Simulation summary

copper(I) phosphate [P-3m1, #164] / r2SCAN meta-GGA / frequency of the highest phonon mode 1084 cm-1 / highest zone-center longitudinal optical phonon frequency 1084 cm-1 / mean phonon frequency 364 cm-1 / Debye temperature from the first moment of the phonon density of states 699 K / largest phonon DOS gap 361 cm-1 / vibrational energy at 0 K 67.8 meV atom⁻¹
MgCoSiO4 olivine / r2SCAN+U / frequency of the highest phonon mode 1051 cm-1 / highest zone-center longitudinal optical phonon frequency 1051 cm-1 / mean phonon frequency 444 cm-1 / Debye temperature from the first moment of the phonon density of states 852 K / largest phonon DOS gap 181 cm-1 / vibrational energy at 0 K 82.6 meV atom⁻¹
AgCoS2 [R-3m, #166] / r2SCAN meta-GGA / frequency of the highest phonon mode 415 cm-1 / highest zone-center longitudinal optical phonon frequency 408 cm-1 / mean phonon frequency 245 cm-1 / Debye temperature from the first moment of the phonon density of states 469 K / largest phonon DOS gap 0 cm-1 / vibrational energy at 0 K 45.5 meV atom⁻¹
LiSmP4O12 [C2/c] / r2SCAN meta-GGA / frequency of the highest phonon mode 1343 cm-1 / highest zone-center longitudinal optical phonon frequency 1335 cm-1 / mean phonon frequency 528 cm-1 / Debye temperature from the first moment of the phonon density of states 1014 K / largest phonon DOS gap 106 cm-1 / vibrational energy at 0 K 98.3 meV atom⁻¹
SrZr4N6 [Cmcm, #63] / r2SCAN meta-GGA / frequency of the highest phonon mode 834 cm-1 / mean phonon frequency 349 cm-1 / Debye temperature from the first moment of the phonon density of states 669 K / largest phonon DOS gap 13 cm-1 / vibrational energy at 0 K 64.9 meV atom⁻¹ / specific heat capacity at constant volume cV (T = 298 K) 0.396 J g⁻¹ K⁻¹
Ba3Fe2WO9 [P-3m1, #164] / r2SCAN+U / frequency of the highest phonon mode 798 cm-1 / mean phonon frequency 304 cm-1 / Debye temperature from the first moment of the phonon density of states 584 K / largest phonon DOS gap 97 cm-1 / vibrational energy at 0 K 56.6 meV atom⁻¹ / specific heat capacity at constant volume cV (T = 298 K) 0.358 J g⁻¹ K⁻¹
Cs2UCl6 [P-3m1] / r2SCAN+U / frequency of the highest phonon mode 301 cm-1 / mean phonon frequency 113 cm-1 / Debye temperature from the first moment of the phonon density of states 217 K / largest phonon DOS gap 91 cm-1 / vibrational energy at 0 K 21.0 meV atom⁻¹ / specific heat capacity at constant volume cV (T = 298 K) 0.302 J g⁻¹ K⁻¹
BaCaPb [Pnma, #62] / r2SCAN meta-GGA / frequency of the highest phonon mode 173 cm-1 / mean phonon frequency 91 cm-1 / Debye temperature from the first moment of the phonon density of states 174 K / largest phonon DOS gap 41 cm-1 / vibrational energy at 0 K 16.9 meV atom⁻¹ / specific heat capacity at constant volume cV (T = 298 K) 0.191 J g⁻¹ K⁻¹
LaY3Sc4O12 [Pm, #6] / r2SCAN meta-GGA / frequency of the highest phonon mode 695 cm-1 / highest zone-center longitudinal optical phonon frequency 695 cm-1 / mean phonon frequency 332 cm-1 / Debye temperature from the first moment of the phonon density of states 636 K / largest phonon DOS gap 34 cm-1 / vibrational energy at 0 K 61.7 meV atom⁻¹
silver lanthanum molybdate [I-4, #82] / r2SCAN meta-GGA / frequency of the highest phonon mode 899 cm-1 / highest zone-center longitudinal optical phonon frequency 896 cm-1 / mean phonon frequency 345 cm-1 / Debye temperature from the first moment of the phonon density of states 662 K / largest phonon DOS gap 341 cm-1 / vibrational energy at 0 K 64.2 meV atom⁻¹
RbC4N5 [P21/c] / r2SCAN meta-GGA / frequency of the highest phonon mode 2302 cm-1 / highest zone-center longitudinal optical phonon frequency 2302 cm-1 / mean phonon frequency 653 cm-1 / Debye temperature from the first moment of the phonon density of states 1254 K / largest phonon DOS gap 786 cm-1 / vibrational energy at 0 K 121.5 meV atom⁻¹
KMnBi [P4/nmm, #129] / r2SCAN+rVV10 / frequency of the highest phonon mode 185 cm-1 / mean phonon frequency 109 cm-1 / Debye temperature from the first moment of the phonon density of states 209 K / largest phonon DOS gap 6 cm-1 / vibrational energy at 0 K 20.3 meV atom⁻¹ / specific heat capacity at constant volume cV (T = 298 K) 0.241 J g⁻¹ K⁻¹
Cu2GeS3 [Imm2] / r2SCAN meta-GGA (remark: may be too low, without LO-TO splitting) / frequency of the highest phonon mode 408 cm-1
Rb3P6N11 [P4_132, #213] / r2SCAN meta-GGA / frequency of the highest phonon mode 1265 cm-1 / mean phonon frequency 548 cm-1 / Debye temperature from the first moment of the phonon density of states 1051 K / largest phonon DOS gap 56 cm-1 / vibrational energy at 0 K 101.9 meV atom⁻¹ / specific heat capacity at constant volume cV (T = 298 K) 0.498 J g⁻¹ K⁻¹
SrCuInTe3 [P2_1/m, #11] / r2SCAN+rVV10 (remark: may be too low, without LO-TO splitting) / frequency of the highest phonon mode 179 cm-1
BaCaSnSb2 [Cmc21] / r2SCAN+rVV10 (remark: may be too low, without LO-TO splitting) / frequency of the highest phonon mode 193 cm-1
Si(SO4)2 [C2/m, #12] / r2SCAN+rVV10 / frequency of the highest phonon mode 1449 cm-1 / highest zone-center longitudinal optical phonon frequency 1448 cm-1 / mean phonon frequency 567 cm-1 / Debye temperature from the first moment of the phonon density of states 1088 K / largest phonon DOS gap 165 cm-1 / vibrational energy at 0 K 105.5 meV atom⁻¹
L12 Pt3Zn [Pm-3m, #221] / r2SCAN meta-GGA / frequency of the highest phonon mode 216 cm-1 / mean phonon frequency 122 cm-1 / Debye temperature from the first moment of the phonon density of states 234 K / largest phonon DOS gap 0 cm-1 / vibrational energy at 0 K 22.7 meV atom⁻¹ / specific heat capacity at constant volume cV (T = 298 K) 0.148 J g⁻¹ K⁻¹
lead sulfide [Pnma, #62] / r2SCAN+rVV10 / frequency of the highest phonon mode 262 cm-1 / mean phonon frequency 125 cm-1 / Debye temperature from the first moment of the phonon density of states 239 K / largest phonon DOS gap 0 cm-1 / vibrational energy at 0 K 23.2 meV atom⁻¹ / specific heat capacity at constant volume cV (T = 298 K) 0.200 J g⁻¹ K⁻¹ [expt.: PbS (Fm-3m): Debye temperature 227 K (200 K, calorimetric)]
rhombohedral europium oxyfluoride / r2SCAN meta-GGA / frequency of the highest phonon mode 539 cm-1 / highest zone-center longitudinal optical phonon frequency 539 cm-1 / mean phonon frequency 267 cm-1 / Debye temperature from the first moment of the phonon density of states 512 K / largest phonon DOS gap 0 cm-1 / vibrational energy at 0 K 49.7 meV atom⁻¹
Ca3Al2Si3O12 garnet / r2SCAN meta-GGA / frequency of the highest phonon mode 1010 cm-1 / mean phonon frequency 477 cm-1 / Debye temperature from the first moment of the phonon density of states 914 K / largest phonon DOS gap 160 cm-1 / vibrational energy at 0 K 88.6 meV atom⁻¹ / specific heat capacity at constant volume cV (T = 298 K) 0.729 J g⁻¹ K⁻¹ [expt.: Debye temperature 819 K (298 K, from elastic constants)]
MoSi2-type Ti2Pd / r2SCAN meta-GGA / frequency of the highest phonon mode 316 cm-1 / mean phonon frequency 187 cm-1 / Debye temperature from the first moment of the phonon density of states 358 K / largest phonon DOS gap 10 cm-1 / vibrational energy at 0 K 34.7 meV atom⁻¹ / specific heat capacity at constant volume cV (T = 298 K) 0.343 J g⁻¹ K⁻¹
CuGa2AsTe2 [I-4m2, #119] / r2SCAN+rVV10 / frequency of the highest phonon mode 262 cm-1 / highest zone-center longitudinal optical phonon frequency 262 cm-1 / mean phonon frequency 150 cm-1 / Debye temperature from the first moment of the phonon density of states 287 K / largest phonon DOS gap 0 cm-1 / vibrational energy at 0 K 27.8 meV atom⁻¹
Sm3MnAlS7 [P6_3, #173] / r2SCAN meta-GGA / frequency of the highest phonon mode 492 cm-1 / highest zone-center longitudinal optical phonon frequency 491 cm-1 / mean phonon frequency 205 cm-1 / Debye temperature from the first moment of the phonon density of states 393 K / largest phonon DOS gap 67 cm-1 / vibrational energy at 0 K 38.1 meV atom⁻¹
AgHg2PO4 [Pbam, #55] / r2SCAN meta-GGA / frequency of the highest phonon mode 1070 cm-1 / highest zone-center longitudinal optical phonon frequency 1066 cm-1 / mean phonon frequency 347 cm-1 / Debye temperature from the first moment of the phonon density of states 665 K / largest phonon DOS gap 305 cm-1 / vibrational energy at 0 K 64.5 meV atom⁻¹
zinc oxalate [P2_1/c, #14] / r2SCAN meta-GGA / frequency of the highest phonon mode 1761 cm-1 / highest zone-center longitudinal optical phonon frequency 1761 cm-1 / mean phonon frequency 609 cm-1 / Debye temperature from the first moment of the phonon density of states 1168 K / largest phonon DOS gap 414 cm-1 / vibrational energy at 0 K 113.2 meV atom⁻¹
Ca2MnAlSe5 [Cmc21] / r2SCAN meta-GGA / frequency of the highest phonon mode 426 cm-1 / mean phonon frequency 156 cm-1 / Debye temperature from the first moment of the phonon density of states 300 K / largest phonon DOS gap 80 cm-1 / vibrational energy at 0 K 29.1 meV atom⁻¹ / specific heat capacity at constant volume cV (T = 298 K) 0.380 J g⁻¹ K⁻¹
Al(OH)2At·2H2O [C2/c, #15] / r2SCAN+rVV10 / frequency of the highest phonon mode 3741 cm-1 / highest zone-center longitudinal optical phonon frequency 3741 cm-1 / mean phonon frequency 996 cm-1 / Debye temperature from the first moment of the phonon density of states 1911 K / largest phonon DOS gap 1732 cm-1 / vibrational energy at 0 K 185.3 meV atom⁻¹
Ga2V2O7 [C2/c] / r2SCAN+U / frequency of the highest phonon mode 932 cm-1 / highest zone-center longitudinal optical phonon frequency 931 cm-1 / mean phonon frequency 387 cm-1 / Debye temperature from the first moment of the phonon density of states 742 K / largest phonon DOS gap 0 cm-1 / vibrational energy at 0 K 71.9 meV atom⁻¹
Rb2CuRhCl6 [Fm-3m, #225] / r2SCAN meta-GGA / frequency of the highest phonon mode 311 cm-1 / mean phonon frequency 133 cm-1 / Debye temperature from the first moment of the phonon density of states 255 K / largest phonon DOS gap 46 cm-1 / vibrational energy at 0 K 24.7 meV atom⁻¹ / specific heat capacity at constant volume cV (T = 298 K) 0.434 J g⁻¹ K⁻¹
Na2PtO2 [Immm, #71] / r2SCAN meta-GGA / frequency of the highest phonon mode 643 cm-1 / highest zone-center longitudinal optical phonon frequency 643 cm-1 / mean phonon frequency 290 cm-1 / Debye temperature from the first moment of the phonon density of states 557 K / largest phonon DOS gap 44 cm-1 / vibrational energy at 0 K 54.0 meV atom⁻¹
Sc3Cu4Si4 [Immm] / r2SCAN meta-GGA / frequency of the highest phonon mode 415 cm-1 / mean phonon frequency 229 cm-1 / Debye temperature from the first moment of the phonon density of states 439 K / largest phonon DOS gap 27 cm-1 / vibrational energy at 0 K 42.6 meV atom⁻¹ / specific heat capacity at constant volume cV (T = 298 K) 0.489 J g⁻¹ K⁻¹